Simulation summary

We ran HSE06 on r²SCAN geometries on Ce-substituted SnO2 (P42/mnm, Sn-site dopant fraction x = 4.17%, N_Ce = 1.1×10²¹ cm⁻³) (periodic array of neutral dopants, at the undoped r2SCAN lattice, no spin-orbit coupling) (remark: not checked against measurements) and found that its ratio of free-carrier concentration in the host bands to dopant concentration is 0.00, its computed undoped host band gap is 2.828 eV and its computed HOMO–LUMO gap of the doped supercell over the sampled k-points is 3.083 eV.